Simulation summary

Within r2SCAN meta-GGA, CdTe (cadmium telluride) (space group F-43m) (under [100] uniaxial compressive stress) (remark: past the first instability in r2SCAN) is found to have a lowest phonon frequency at 30% compressive strain (small-supercell wavevectors, translational modes excluded, negative if imaginary) of -0.26 THz.
Within r2SCAN+rVV10, a MoS2 monolayer with Cl on 8.6 S sites per nm² (simulation cell with a 1.40 nm² cross-section parallel to the surface) (remark: a rebuilt layer, which a real surface needn't reach) is found to have a highest occupied state of the slab relative to the vacuum level of -4.92 eV and a conduction band minimum of the slab relative to vacuum of -4.49 eV.
Within HSE06 hybrid DFT, hafnium replacing aluminum adjacent to zinc replacing aluminum in wurtzite aluminum nitride (space group P6_3mc) (charge -1, spin 1/2, about Cs symmetry, nucleus: Zn with 4 N at 2.00 to 2.05 Å, part of the defect, 3.05 Å from the atom with the most spin) is found to have an atomic spin population (Voronoi partitioning) of 0.000 electrons.
Within HSE06 hybrid DFT, Sc on Hf's site next to a vacancy of O in monoclinic HfO2 (space group P21/c) (on the O site with 4 Hf neighbours at a mean 2.20 Å, net spin 1 μB at charge 0 and 0 μB at charge -1, in a metastable form at charge 0) is found to have a configuration-coordinate difference ΔQ between the q = 0 and q = -1 equilibrium geometries of 2.79 amu^½ Å and a max. atomic displacement, 0/-1 of 0.11 Å.